Computed values

[ωB97X-D3(BJ)] reactant complex of the gas-phase protolysis MoCp(CO)2(NO) + HCOOH → Mo(HCOO)(CO)2(NO) + CpH, singlet: entropy at 298 K and 1 bar relative to the separated reactants = -152.6 J/(mol K), total Hirshfeld charge on the first reactant's atoms = 0.04 e
[ωB97X-D3(BJ)] product complex of the gas-phase protolysis Rh(Me-amd)(CO)2 + HCOOH → Rh(HCOO)(CO)2 + HMe-amd, singlet; HMe-amd: N,N'-dimethylacetamidine, Me-amd: N,N'-dimethylacetamidinate: entropy at 298 K and 1 bar relative to the separated reactants = -168.9 J/(mol K), total Hirshfeld charge on the first reactant's atoms = 0.33 e
[ωB97X-D3(BJ)] the product complex of the gas-phase ligand exchange TaCl5 + AlI3 → TaCl4I + AlClI2, singlet: entropy at 298 K and 1 bar relative to the separated reactants = -177.4 J/(mol K), Cl-Al distance (additional bond between the two reactants) = 2.23 Å, Cl-Al Mayer bond order (additional bond between the two reactants) = 0.73, total Hirshfeld charge on the first reactant's atoms = 0.10 e
[ωB97X-D3(BJ)] product complex (PC) for the ligand exchange Nb(CH3O)5(g) + AlH3(g) → NbH(CH3O)4(g) + AlH2(CH3O)(g), singlet: entropy at 298 K and 1 bar relative to the separated reactants = -181.5 J/(mol K), O-Al distance (additional bond between the two reactants) = 1.83 Å, O-Al Mayer bond order (additional bond between the two reactants) = 0.67, total Hirshfeld charge on the first reactant's atoms = 0.18 e
[ωB97X-D3(BJ)] pre-reaction complex of the gas-phase oxidative addition Co(CH2CHCH2)(CO)2 + SiH2Cl2 → Co(CH2CHCH2)(SiH2Cl)Cl(CO)2, singlet: entropy at 298 K and 1 bar relative to the separated reactants = -185.4 J/(mol K), Co-H distance (additional bond between the two reactants) = 1.50 Å, Co-H Mayer bond order (additional bond between the two reactants) = 0.54, total Hirshfeld charge on the first reactant's atoms = 0.15 e
[ωB97X-D3(BJ)] pre-reaction complex of the gas-phase oxidative addition Mo(C6H6)(CO)2 + NH3 → MoH(C6H6)(NH2)(CO)2, singlet: entropy at 298 K and 1 bar relative to the separated reactants = -138.8 J/(mol K), total Hirshfeld charge on the first reactant's atoms = -0.22 e
[ωB97X-D3(BJ)] the reactant complex of the gas-phase oxidative addition NiCl2 + NH3 → NiH(NH2)Cl2, triplet: entropy at 298 K and 1 bar relative to the separated reactants = -111.2 J/(mol K), total Hirshfeld charge on the first reactant's atoms = -0.29 e, net spin population on the first reactant's atoms = 1.92
[ωB97X-D3(BJ)] pre-reactive complex of the abstraction TiF4 + SiH3 → TiF3 + SiH3F in the gas phase, doublet: entropy at 298 K and 1 bar relative to the separated reactants = -118.3 J/(mol K), Ti-Si distance (additional bond between the two reactants) = 3.12 Å, Ti-Si Mayer bond order (additional bond between the two reactants) = 0.25, total Hirshfeld charge on the first reactant's atoms = -0.14 e, net spin population on the first reactant's atoms = 0.24
[ωB97X-D3(BJ)] product complex (PC) for the ligand exchange HfF4(g) + Al(CH3)2Cl(g) → HfClF3(g) + Al(CH3)2F(g), singlet: entropy at 298 K and 1 bar relative to the separated reactants = -162.6 J/(mol K), F-Al distance (additional bond between the two reactants) = 1.84 Å, F-Al Mayer bond order (additional bond between the two reactants) = 0.54, total Hirshfeld charge on the first reactant's atoms = -0.02 e
[ωB97X-D3(BJ)] exit-channel complex of the gas-phase MoF5 + SiH3 → MoF4 + SiH3F abstraction, triplet: entropy at 298 K and 1 bar relative to the separated reactants = -130.3 J/(mol K), total Hirshfeld charge on the first reactant's atoms = -0.28 e, net spin population on the first reactant's atoms = 1.99
[ωB97X-D3(BJ)] the reactant complex of the gas-phase protolysis Ru(EtCp)2 + HCOOH → Ru(EtCp)(HCOO) + EtCpH, singlet; EtCpH: 1-ethylcyclopentadiene: entropy at 298 K and 1 bar relative to the separated reactants = -151.0 J/(mol K), total Hirshfeld charge on the first reactant's atoms = 0.05 e
[ωB97X-D3(BJ)] pre-reaction complex of the gas-phase oxidative addition MoBr4 + SiH4 → MoH(SiH3)Br4, triplet: entropy at 298 K and 1 bar relative to the separated reactants = -122.3 J/(mol K), total Hirshfeld charge on the first reactant's atoms = -0.05 e, net spin population on the first reactant's atoms = 1.97
[ωB97X-D3(BJ)] intermediate of the gas-phase ligand exchange Al(CH3CH(CH3)O)(CH3)2 + BH3 → AlH(CH3)2 + BH2OCH(CH3)2, singlet, with both the old and the new bonds: entropy at 298 K and 1 bar relative to the separated reactants = -174.4 J/(mol K), Al-B distance (additional bond between the two reactants) = 2.32 Å, Al-B Mayer bond order (additional bond between the two reactants) = 0.16, total Hirshfeld charge on the first reactant's atoms = 0.20 e
[ωB97X-D3(BJ)] the reactant complex of the gas-phase oxidative addition Rh(acac) + HCl → RhH(acac)Cl, triplet; acac: acetylacetonate (remark: a ground state's spin is unsure): entropy at 298 K and 1 bar relative to the separated reactants = -129.2 J/(mol K)
[ωB97X-D3(BJ)] intermediate of the gas-phase ligand exchange InCp + AlCl3 → InCl + AlCpCl2, singlet, with both the old and the new bonds: entropy at 298 K and 1 bar relative to the separated reactants = -152.8 J/(mol K), In-Cl distance (additional bond between the two reactants) = 2.90 Å, In-Cl Mayer bond order (additional bond between the two reactants) = 0.27, total Hirshfeld charge on the first reactant's atoms = 0.22 e
[ωB97X-D3(BJ)] product complex (PC) for the ligand exchange NbF5(g) + Al(C2H5)3(g) → Nb(C2H5)F4(g) + Al(C2H5)2F(g), singlet: entropy at 298 K and 1 bar relative to the separated reactants = -179.6 J/(mol K), F-Al distance (additional bond between the two reactants) = 1.84 Å, F-Al Mayer bond order (additional bond between the two reactants) = 0.53, total Hirshfeld charge on the first reactant's atoms = -0.08 e
[ωB97X-D3(BJ)] product complex of the gas-phase ligand exchange Ru(C2H5)Cp(CO)2 + BH3 → RuHCp(CO)2 + BH2CH2CH3, singlet: entropy at 298 K and 1 bar relative to the separated reactants = -143.3 J/(mol K), Ru-B distance (additional bond between the two reactants) = 2.78 Å, Ru-B Mayer bond order (additional bond between the two reactants) = 0.18, total Hirshfeld charge on the first reactant's atoms = 0.26 e
[ωB97X-D3(BJ)] intermediate in the insertion channel leading to Ti(SiH2Cl)(CH3)Cl2 in the gas-phase Ti(CH3)Cl3 + SiH2 reaction, singlet, with both the old and the new bonds: entropy at 298 K and 1 bar relative to the separated reactants = -154.7 J/(mol K), total Hirshfeld charge on the first reactant's atoms = -0.13 e
[ωB97X-D3(BJ)] the product complex of the gas-phase ligand exchange Ru(Me-amd)2(CO)2 + SiH2Cl2 → Ru(Me-amd)Cl(CO)2 + SiH2ClN(C(CH3)(NCH3))(CH3), singlet; Me-amd: N,N'-dimethylacetamidinate: entropy at 298 K and 1 bar relative to the separated reactants = -212.7 J/(mol K), total Hirshfeld charge on the first reactant's atoms = 0.30 e
[ωB97X-D3(BJ)] the reactant complex of the gas-phase ligand exchange AlCl3 + SiH2I2 → AlCl2I + SiH2ClI, singlet: entropy at 298 K and 1 bar relative to the separated reactants = -152.3 J/(mol K), total Hirshfeld charge on the first reactant's atoms = -0.28 e
[ωB97X-D3(BJ)] product complex (PC) for the ligand exchange VOCl3(g) + AlH3(g) → VH(O)Cl2(g) + AlH2Cl(g), singlet: entropy at 298 K and 1 bar relative to the separated reactants = -139.6 J/(mol K), V-Al distance (additional bond between the two reactants) = 2.64 Å, V-Al Mayer bond order (additional bond between the two reactants) = 0.29, V-H distance (additional bond between the two reactants) = 1.66 Å, V-H Mayer bond order (additional bond between the two reactants) = 0.64, O-Al distance (additional bond between the two reactants) = 1.82 Å
[ωB97X-D3(BJ)] the reactant complex of the gas-phase protolysis AlCl3 + CH3OH → Al(CH3O)Cl2 + HCl, singlet: entropy at 298 K and 1 bar relative to the separated reactants = -144.0 J/(mol K), total Hirshfeld charge on the first reactant's atoms = -0.33 e
[ωB97X-D3(BJ)] pre-reaction complex of the gas-phase protolysis RhCl(CO)2 + HN(CH3)2 → Rh(N(CH3)2)(CO)2 + HCl, singlet: entropy at 298 K and 1 bar relative to the separated reactants = -176.5 J/(mol K), total Hirshfeld charge on the first reactant's atoms = -0.24 e
[ωB97X-D3(BJ)] product complex (PC) for the ligand exchange IrCl(CO)3(g) + Zn(C2H5)2(g) → Ir(C2H5)(CO)3(g) + Zn(C2H5)Cl(g), singlet: entropy at 298 K and 1 bar relative to the separated reactants = -177.5 J/(mol K), Ir-Zn distance (additional bond between the two reactants) = 2.64 Å, Ir-Zn Mayer bond order (additional bond between the two reactants) = 0.31, total Hirshfeld charge on the first reactant's atoms = -0.06 e